## isolated neutral Cs–Re diatomic system, lowest-energy state found, separate α and β spatial orbitals
scalar-relativistic PBE0 results
remark: unlike r2SCAN's
net number of unpaired spins (1.8 Å apart): 2
net number of unpaired spins (2 Å apart): 2